ordered Hg0.5Zn0.5S (P3m1, #156) by B3LYP -> calculated band gap 1.68 eV
LaBiAl2O6 (I-42m), at 1.5 GPa by HSEsol -> calculated band gap 3.60 eV
ordered Mg0.5Zn0.5O (Pmn21, #31) by DFT-PBE -> calculated band gap 1.79 eV; vs expt.: Mg0.5Zn0.5O (alloy): band gap 4.5 eV (film, metastable solid solution)
NiFe (Fmmm), -2% uniaxial strain along [100] by DFT-PBEsol -> calculated band gap 0.00 eV
Ge2N2O (Cmc21, #36), -1.2% equibiaxial strain in (100) by HSE06@PBE -> calculated band gap 4.13 eV
ordered In0.625Al0.25Ga0.125Se (C2, #5) by optB86b-vdW -> calculated band gap 0.00 eV
Ge2Sc2Te5 (P-3m1, #164), P-3m1 ordering, 29% unlike pairs by rev-vdW-DF2 -> calculated band gap 0.64 eV
YOI (P4/nmm) by DFT-PBE -> calculated band gap 3.41 eV